Computed values

PdGa₂Sn intermetallic [#11] / DFT (r2SCAN) / reflectance at 450 nm: 72 % / reflectance at 550 nm: 73 % / reflectance at 633 nm: 73 % / reflectance at 650 nm: 73 %
TaTe₄I [#2] / r2SCAN+rVV10 / hole effective mass at 7° from [011]: 0.37 m₀ / m_h* (20° from a*): 1.2 m₀ / hole effective mass at 10° from [1−11]: 1.5 m₀